Relaxed structures from a DFT study of CH3CHCH3 adsorbed on Al/Cu-terminated θ-CuAl2(101)

They can include metastable forms and reference structures, such as a clean host or a free molecule. Learned potentials proposed many of the starting structures, and made any amorphous part.

A slab (Al48C3Cu24H7), relaxed in rev-vdW-DF2 with the first 30 atoms held:
82
Lattice="12.0884 0 0 -3.0221 11.6434 0 0 0 22.5" pbc="T T F"
Al 3.979 2.763 6
Al 10.023 2.763 6
Al 0.957 6.644 6
Al 7.001 6.644 6
Al -2.065 10.525 6
Al 3.979 10.525 6
Cu 0 1.254 6.348
Cu 6.044 1.254 6.348
Cu 3.022 5.135 6.348
Cu 9.066 5.135 6.348
Cu 0 9.016 6.348
Cu 6.044 9.016 6.348
Al 0.957 3.626 6.696
Al 7.001 3.626 6.696
Al 3.979 7.507 6.696
Al 10.023 7.507 6.696
Al 0.957 11.388 6.696
Al 7.001 11.388 6.696
Al 2.065 1.235 7.896
Al 8.11 1.235 7.896
Al -0.957 5.116 7.896
Al 5.088 5.116 7.896
Al 2.065 8.997 7.896
Al 8.11 8.997 7.896
Cu 3.022 3.607 8.244
Cu 9.066 3.607 8.244
Cu 0 7.488 8.244
Cu 6.044 7.488 8.244
Cu 3.022 11.369 8.244
Cu 9.066 11.369 8.244
Al 5.076 2.087 8.592
Al 11.111 2.076 8.591
Al 2.04 5.954 8.583
Al 8.087 5.958 8.592
Al 5.046 9.837 8.591
Al -0.954 9.851 8.621
Al 3.997 7.428 9.72
Al 7.005 11.32 9.749
Al 0.959 3.567 9.75
Al 7.018 3.566 9.759
Al 10.031 7.439 9.76
Al 0.98 11.365 9.759
Cu 9.046 2.034 10.142
Cu 2.999 2.057 10.125
Cu -0.022 5.917 10.144
Cu 6.03 5.914 10.148
Cu 9.049 9.801 10.143
Cu 2.983 9.81 10.195
Al 0.941 0.519 10.48
Al 6.989 0.488 10.523
Al 4.003 4.364 10.491
Al 10.018 4.369 10.507
Al 0.96 8.24 10.513
Al 7.031 8.231 10.5
Al 2.023 5.827 11.627
Al 5.08 9.746 11.574
Al 5.015 1.983 11.666
Al 11.075 1.998 11.655
Al 8.058 5.866 11.658
Al -1.029 9.781 11.655
Cu 9.092 0.416 12.027
Cu 2.987 0.453 11.987
Cu 0.007 4.301 12.031
Cu 6.072 4.278 12.033
Cu 3.093 8.104 11.967
Cu 9.089 8.182 12.034
Al 1.659 2.531 12.344
Al 7.707 2.499 12.338
Al -1.375 6.38 12.343
Al 1.604 10.306 12.325
Al 7.713 10.273 12.342
Al 4.701 6.332 12.364
H 2.841 8.928 14.193
C 2.152 9.8 14.216
H 3.826 11.236 14.285
H 0.405 8.526 14.615
C 2.91 10.977 14.842
H 5.303 0.239 14.882
C 0.917 9.408 15.031
H 0.183 10.229 15.07
H 3.21 10.738 15.878
H 1.201 9.168 16.072

A slab (Al48C3Cu24H7), relaxed in rev-vdW-DF2 with the first 30 atoms held:
82
Lattice="12.0884 0 0 -3.0221 11.6434 0 0 0 22.5" pbc="T T F"
Al 3.979 2.763 6
Al 10.023 2.763 6
Al 0.957 6.644 6
Al 7.001 6.644 6
Al -2.065 10.525 6
Al 3.979 10.525 6
Cu 0 1.254 6.348
Cu 6.044 1.254 6.348
Cu 3.022 5.135 6.348
Cu 9.066 5.135 6.348
Cu 0 9.016 6.348
Cu 6.044 9.016 6.348
Al 0.957 3.626 6.696
Al 7.001 3.626 6.696
Al 3.979 7.507 6.696
Al 10.023 7.507 6.696
Al 0.957 11.388 6.696
Al 7.001 11.388 6.696
Al 2.065 1.235 7.896
Al 8.11 1.235 7.896
Al -0.957 5.116 7.896
Al 5.088 5.116 7.896
Al 2.065 8.997 7.896
Al 8.11 8.997 7.896
Cu 3.022 3.607 8.244
Cu 9.066 3.607 8.244
Cu 0 7.488 8.244
Cu 6.044 7.488 8.244
Cu 3.022 11.369 8.244
Cu 9.066 11.369 8.244
Al 5.065 2.077 8.592
Al 11.107 2.072 8.583
Al 2.024 5.956 8.59
Al 8.113 5.97 8.621
Al -0.968 9.849 8.592
Al 5.067 9.839 8.591
Al 0.975 3.547 9.72
Al 3.983 7.439 9.749
Al 7.009 3.558 9.76
Al 10.047 7.484 9.759
Al 0.973 11.329 9.759
Al 7.003 11.329 9.75
Cu 3.008 2.033 10.148
Cu 9.044 2.036 10.145
Cu 6.026 5.92 10.143
Cu 3.002 9.796 10.142
Cu 9.043 9.819 10.125
Cu -0.039 5.929 10.194
Al 0.981 0.483 10.491
Al 6.996 0.488 10.506
Al 4.008 4.349 10.5
Al 10.027 4.358 10.512
Al 0.944 8.25 10.523
Al 6.985 8.281 10.48
Al 11.09 1.945 11.627
Al 2.058 5.866 11.573
Al 5.035 1.984 11.657
Al 8.037 5.899 11.655
Al -1.03 9.745 11.667
Al 5.031 9.76 11.655
Cu 3.05 0.397 12.033
Cu 9.074 0.419 12.031
Cu 0.072 4.223 11.967
Cu 6.067 4.3 12.034
Cu 3.047 8.178 12.028
Cu 9.031 8.215 11.987
Al 7.69 2.498 12.343
Al -1.421 6.421 12.324
Al 4.69 6.392 12.342
Al 1.662 10.261 12.339
Al 7.703 10.293 12.344
Al 1.679 2.449 12.364
H -0.154 5.055 14.181
C -0.871 5.903 14.21
H 0.756 7.39 14.306
H 9.512 4.567 14.582
C -0.154 7.096 14.856
H -0.812 7.98 14.904
C 9.992 5.46 15.013
H 9.23 6.256 15.059
H 0.148 6.852 15.891
H 10.277 5.217 16.053

A slab (Al48C3Cu24H7), relaxed in rev-vdW-DF2 with the first 30 atoms held:
82
Lattice="12.0884 0 0 -3.0221 11.6434 0 0 0 22.5" pbc="T T F"
Al 3.979 2.763 6
Al 10.023 2.763 6
Al 0.957 6.644 6
Al 7.001 6.644 6
Al -2.065 10.525 6
Al 3.979 10.525 6
Cu 0 1.254 6.348
Cu 6.044 1.254 6.348
Cu 3.022 5.135 6.348
Cu 9.066 5.135 6.348
Cu 0 9.016 6.348
Cu 6.044 9.016 6.348
Al 0.957 3.626 6.696
Al 7.001 3.626 6.696
Al 3.979 7.507 6.696
Al 10.023 7.507 6.696
Al 0.957 11.388 6.696
Al 7.001 11.388 6.696
Al 2.065 1.235 7.896
Al 8.11 1.235 7.896
Al -0.957 5.116 7.896
Al 5.088 5.116 7.896
Al 2.065 8.997 7.896
Al 8.11 8.997 7.896
Cu 3.022 3.607 8.244
Cu 9.066 3.607 8.244
Cu 0 7.488 8.244
Cu 6.044 7.488 8.244
Cu 3.022 11.369 8.244
Cu 9.066 11.369 8.244
Al 5.074 2.084 8.591
Al 11.11 2.076 8.589
Al 2.033 5.948 8.577
Al 8.088 5.96 8.59
Al 5.048 9.836 8.594
Al -0.95 9.853 8.627
Al 3.998 7.418 9.698
Al 7.006 11.321 9.747
Al 0.956 3.568 9.751
Al 7.018 3.566 9.758
Al 10.03 7.442 9.76
Al 0.986 11.361 9.774
Cu 9.045 2.035 10.142
Cu 2.995 2.061 10.121
Cu -0.025 5.918 10.146
Cu 6.035 5.914 10.146
Cu 9.048 9.803 10.143
Cu 2.985 9.812 10.201
Al 0.928 0.525 10.478
Al 6.996 0.487 10.521
Al 4.004 4.365 10.49
Al 10.015 4.372 10.506
Al 0.955 8.241 10.521
Al 7.027 8.235 10.5
Al 5.022 1.994 11.644
Al 2.022 5.818 11.622
Al 5.07 9.739 11.595
Al 11.071 2.003 11.658
Al 8.059 5.871 11.659
Al -1.024 9.787 11.653
Cu 3.087 8.088 11.924
Cu 9.09 0.416 12.025
Cu 2.978 0.456 11.97
Cu 0.002 4.302 12.032
Cu 6.073 4.285 12.032
Cu 9.089 8.186 12.034
Al 1.657 2.535 12.342
Al 7.709 2.504 12.338
Al -1.374 6.386 12.344
Al 7.708 10.272 12.34
Al 4.703 6.345 12.354
Al 1.633 10.305 12.355
C 1.933 10.17 14.361
H 3.788 11.359 14.404
H 4.042 9.602 14.491
H 1.96 7.995 14.617
H 0.324 8.692 14.649
H 1.306 11.011 14.711
C 3.373 10.421 14.807
C 1.371 8.87 14.944
H 3.434 10.479 15.91
H 1.405 8.894 16.049

A slab (Al48C3Cu24H7), relaxed in rev-vdW-DF2 with the first 30 atoms held:
82
Lattice="12.0884 0 0 -3.0221 11.6434 0 0 0 22.5" pbc="T T F"
Al 3.979 2.763 6
Al 10.023 2.763 6
Al 0.957 6.644 6
Al 7.001 6.644 6
Al -2.065 10.525 6
Al 3.979 10.525 6
Cu 0 1.254 6.348
Cu 6.044 1.254 6.348
Cu 3.022 5.135 6.348
Cu 9.066 5.135 6.348
Cu 0 9.016 6.348
Cu 6.044 9.016 6.348
Al 0.957 3.626 6.696
Al 7.001 3.626 6.696
Al 3.979 7.507 6.696
Al 10.023 7.507 6.696
Al 0.957 11.388 6.696
Al 7.001 11.388 6.696
Al 2.065 1.235 7.896
Al 8.11 1.235 7.896
Al -0.957 5.116 7.896
Al 5.088 5.116 7.896
Al 2.065 8.997 7.896
Al 8.11 8.997 7.896
Cu 3.022 3.607 8.244
Cu 9.066 3.607 8.244
Cu 0 7.488 8.244
Cu 6.044 7.488 8.244
Cu 3.022 11.369 8.244
Cu 9.066 11.369 8.244
Al 5.074 2.084 8.59
Al 11.11 2.076 8.589
Al 2.033 5.949 8.577
Al 8.088 5.96 8.591
Al 5.048 9.837 8.594
Al -0.95 9.853 8.627
Al 3.998 7.418 9.698
Al 7.006 11.321 9.747
Al 0.955 3.568 9.75
Al 7.018 3.566 9.758
Al 10.03 7.442 9.76
Al 0.985 11.362 9.773
Cu 9.044 2.036 10.143
Cu 2.994 2.062 10.12
Cu -0.025 5.919 10.146
Cu 6.035 5.914 10.146
Cu 9.048 9.803 10.144
Cu 2.985 9.813 10.2
Al 0.927 0.526 10.478
Al 6.996 0.487 10.521
Al 4.003 4.366 10.49
Al 10.015 4.373 10.506
Al 0.954 8.243 10.522
Al 7.027 8.235 10.5
Al 5.021 1.994 11.643
Al 2.021 5.82 11.623
Al 5.07 9.738 11.595
Al 11.07 2.003 11.659
Al 8.059 5.872 11.66
Al -1.024 9.787 11.653
Cu 3.087 8.089 11.925
Cu 9.09 0.416 12.025
Cu 2.976 0.457 11.969
Cu 0.002 4.303 12.032
Cu 6.073 4.284 12.032
Cu 9.09 8.186 12.035
Al 1.656 2.536 12.342
Al 7.707 2.503 12.339
Al -1.373 6.387 12.343
Al 7.708 10.273 12.34
Al 4.702 6.346 12.354
Al 1.638 10.313 12.353
C 1.928 10.181 14.361
H 3.814 11.318 14.416
H 4.019 9.553 14.499
H 1.882 8.006 14.616
H 0.271 8.758 14.648
H 1.324 11.042 14.706
C 3.372 10.39 14.814
C 1.323 8.9 14.944
H 3.427 10.443 15.917
H 1.357 8.922 16.048
